DFT results

According to HSE06 + SOC, the Ge/Ge0.90625Sn0.09375 heterojunction, pseudomorphic on Ge(001) has a ΔEc (Ge0.90625Sn0.09375 relative to Ge) of -0.0601 eV, a ΔEv (Ge relative to Ge0.90625Sn0.09375) of -0.197 eV, a computed Eg(Ge) of 0.716 eV and a computed Eg(Ge0.90625Sn0.09375) of 0.459 eV.
According to HSE06 + SOC, the In0.125Ga0.875As0.625Sb0.375/Al0.5625Ga0.4375As0.375Sb0.625 heterojunction, pseudomorphic on InP(001) has a ΔEc (Al0.5625Ga0.4375As0.375Sb0.625 relative to In0.125Ga0.875As0.625Sb0.375) of 0.693 eV, a ΔEv (In0.125Ga0.875As0.625Sb0.375 relative to Al0.5625Ga0.4375As0.375Sb0.625) of 0.0799 eV, a computed Eg(In0.125Ga0.875As0.625Sb0.375) of 0.596 eV and a computed Eg(Al0.5625Ga0.4375As0.375Sb0.625) of 1.37 eV.
According to HSE06 + SOC, the Ge0.875Sn0.125/Si0.875Sn0.125 heterojunction, pseudomorphic on Si0.03Ge0.97(001) has a ΔEc (Si0.875Sn0.125 relative to Ge0.875Sn0.125) of -0.398 eV, a ΔEv (Ge0.875Sn0.125 relative to Si0.875Sn0.125) of 0.667 eV and a computed Eg(Si0.875Sn0.125) of 0.649 eV.
At the HSE06 + SOC level, the In0.125Ga0.875As/Al0.4375Ga0.5625As0.625P0.375 heterojunction, pseudomorphic on GaAs(001) shows a ΔEc (Al0.4375Ga0.5625As0.625P0.375 relative to In0.125Ga0.875As) of 0.369 eV, a ΔEv (In0.125Ga0.875As relative to Al0.4375Ga0.5625As0.625P0.375) of 0.415 eV, a computed Eg(In0.125Ga0.875As) of 1.09 eV and a computed Eg(Al0.4375Ga0.5625As0.625P0.375) of 1.87 eV.
At the HSE06 + SOC level, the In0.75Ga0.25As0.4375P0.5625/In0.5Al0.5As0.75P0.25 heterojunction, pseudomorphic on InP(001) shows a ΔEc (In0.5Al0.5As0.75P0.25 relative to In0.75Ga0.25As0.4375P0.5625) of 0.478 eV, a ΔEv (In0.75Ga0.25As0.4375P0.5625 relative to In0.5Al0.5As0.75P0.25) of 0.111 eV, a computed Eg(In0.75Ga0.25As0.4375P0.5625) of 0.999 eV and a computed Eg(In0.5Al0.5As0.75P0.25) of 1.59 eV.
At the HSE06 + SOC level, the In0.625Ga0.375As/GaAs0.0625Sb0.9375 heterojunction, pseudomorphic on InP(001) shows a ΔEc (GaAs0.0625Sb0.9375 relative to In0.625Ga0.375As) of 0.907 eV, a ΔEv (In0.625Ga0.375As relative to GaAs0.0625Sb0.9375) of -0.754 eV, a computed Eg(In0.625Ga0.375As) of 0.536 eV and a computed Eg(GaAs0.0625Sb0.9375) of 0.688 eV.
According to HSE06 + SOC, In0.375Ga0.625As0.875Sb0.125/Al0.1875Ga0.8125As0.5625Sb0.4375 on InP(001) has a ΔEc (Al0.1875Ga0.8125As0.5625Sb0.4375 relative to In0.375Ga0.625As0.875Sb0.125) of 0.535 eV, a ΔEv (In0.375Ga0.625As0.875Sb0.125 relative to Al0.1875Ga0.8125As0.5625Sb0.4375) of -0.101 eV, a computed Eg(In0.375Ga0.625As0.875Sb0.125) of 0.502 eV and a computed Eg(Al0.1875Ga0.8125As0.5625Sb0.4375) of 0.935 eV.
At the HSE06 + SOC level, the GaAs/In0.5Al0.5P heterojunction, pseudomorphic on In0.5Al0.5P(001) shows a ΔEc (In0.5Al0.5P relative to GaAs) of 0.158 eV, a ΔEv (GaAs relative to In0.5Al0.5P) of 0.783 eV, a computed Eg(GaAs) of 1.25 eV and a computed Eg(In0.5Al0.5P) of 2.19 eV. In experiments on the interface of GaAs with In0.5Al0.5P, the conduction band offset is 0.31 eV (In0.5Al0.5P's edge is the higher) and the valence band offset is 0.62 eV (GaAs's edge is the higher).
According to HSE06 + SOC, the Si0.4375Ge0.5625/Si0.71875Ge0.28125 heterojunction, pseudomorphic on Si0.75Ge0.25(001) has a ΔEc (Si0.71875Ge0.28125 relative to Si0.4375Ge0.5625) of -0.127 eV, a ΔEv (Si0.4375Ge0.5625 relative to Si0.71875Ge0.28125) of 0.289 eV, a computed Eg(Si0.4375Ge0.5625) of 0.854 eV and a computed Eg(Si0.71875Ge0.28125) of 1.02 eV.
According to a dielectric-dependent hybrid + SOC, PbTiO3/NaSbO3 on CaTiO3(001) (remark: this method failed a lab check: barrier for electrons) has a ΔEc (NaSbO3 relative to PbTiO3) of -0.649 eV.
According to HSE06 + SOC, the Zn0.25Cd0.75Se/Hg0.1875Cd0.125Mg0.6875Se heterojunction, pseudomorphic on InP(001) has a ΔEc (Hg0.1875Cd0.125Mg0.6875Se relative to Zn0.25Cd0.75Se) of 0.339 eV, a ΔEv (Zn0.25Cd0.75Se relative to Hg0.1875Cd0.125Mg0.6875Se) of 0.381 eV, a computed Eg(Zn0.25Cd0.75Se) of 1.51 eV and a computed Eg(Hg0.1875Cd0.125Mg0.6875Se) of 2.23 eV.
According to HSE06 + SOC, Ge/Al0.8125Ga0.1875As on GaAs(110) (remark: this method failed a lab check: barrier for electrons) has a ΔEc (Al0.8125Ga0.1875As relative to Ge) of 0.118 eV.
At the HSE06 + SOC level, the Ge/GaAs0.6875P0.3125 heterojunction, pseudomorphic on GaAs(110) (remark: this method failed a lab check: barrier for electrons) shows a ΔEc (GaAs0.6875P0.3125 relative to Ge) of 0.121 eV.
At the a dielectric-dependent hybrid + SOC level, the β-Ga2O3/β-Al0.75In0.25GaO3 heterojunction, pseudomorphic on β-Ga2O3(010) shows a ΔEc (β-Al0.75In0.25GaO3 relative to β-Ga2O3) of 0.518 eV, a computed Eg(β-Ga2O3) of 5.04 eV and a computed Eg(β-Al0.75In0.25GaO3) of 5.54 eV.
According to HSE06 + SOC, the In0.125Ga0.875Sb/AlAs0.5Sb0.5 heterojunction, pseudomorphic on GaSb(001) has a ΔEc (AlAs0.5Sb0.5 relative to In0.125Ga0.875Sb) of 0.207 eV, a ΔEv (In0.125Ga0.875Sb relative to AlAs0.5Sb0.5) of 0.660 eV and a computed Eg(AlAs0.5Sb0.5) of 1.32 eV.
According to a dielectric-dependent hybrid + SOC, the PbTiO3/LaAl0.25Sc0.75O3 heterojunction, pseudomorphic on LaAl0.25Sc0.75O3(001) (remark: this method failed a lab check: barrier for electrons) has a ΔEc (LaAl0.25Sc0.75O3 relative to PbTiO3) of 2.80 eV.